We ran PW91 on Cl substituting for N (site 1 of 3) in Ti3Hf2C2N3 in R3m (16.7% Cl) and found that its mean density of states in a window of roughly ±0.4 eV centred on EF is 0.411 states/eV per atom.
We ran vdW-DF-C09 on Cu_Mg (site 1 of 2) in TiMg2GeO6 in R3 (1 in 8) (remark: doubtful) and found that its net spin magnetisation per cell is 1 μ_B and its largest atomic spin magnetic moment is 0.575 μ_B.
When BeGeAs2 in R3m is calculated with RPBE (remark: doubtful), the lowest optical phonon frequency at Γ (imaginary shown as negative) is 76.04 cm⁻¹.
When neutral Cu_i in hexagonal gallium nitride (36-atom cell, Ga-rich) is calculated with PBE+D3(BJ) (remark: doubtful: it includes the strain energy of another functional's geometry), the defect formation enthalpy ΔHf is 6.37 eV.
We ran PBE+D3(BJ) on a (0001)-oriented surface of beta-tin nitride (5.2 Å film) and found that its work function Φ is 5.49 eV.
When a (0001)-oriented surface of D019 AlZr3 (10.0 Å film) is calculated with rSCAN, the work function Φ is 4.16 eV.
When a 2D sheet of In4TeSeS2 in Cm (2 layers) is calculated with PBE+D3(BJ) (remark: doubtful), the E_vac − E_CBM is 4.33 eV.
When WSiC2 in P3m1 is calculated with PBE, the mean density of states in a window of roughly ±0.2 eV centred on EF is 0.271 states/eV per atom, the mean carrier speed at the Fermi energy is 4.555 10⁵ m/s, the modulus of rigidity (Hill average) is 110.2 GPa, the E_VRH is 284.0 GPa, the elastic modulus C11 is 398.5 GPa and the elastic modulus C12 is 129.3 GPa.
When Na2PbO2 in P212121 is calculated with PBEsol, the a-axis lattice constant is 5.030 Å, the unit-cell edge length b is 6.753 Å and the c lattice constant is 9.823 Å.
We ran PBE0@PBE on a 2D sheet of 1T-hafnium diselenide (4 layers) and found that its IP is 6.24 eV.
We ran LDA on a 2D sheet of hafnium oxide in P-3m1 (2 layers) and found that its cleavage energy Ecl is 0.10 J/m^2.
When the (11-20) surface of In2GaAs2Sb in P3m1 (4.3 Å film) is calculated with PBEsol, the mean NN distance is 2.544 Å, the distance between the top and bottom atomic planes of the slab is 3.205 Å and the shortest nearest-neighbor distance is 2.419 Å.